Within DFT (LDA), an ultrathin sheet of SnSSe [C2/c, #15] (2-layer stack) is found to have an ionization potential of 6.49 eV.

A substitutional In impurity at the Cd site in ordered Cd0.25Hg0.75Se [I-42m, #121] (1 in every 4 substituted) was studied in DFT-HSE06 (remark: doubtful: it includes the strain energy of another functional's geometry), where its substitution energy equals 0.39 eV.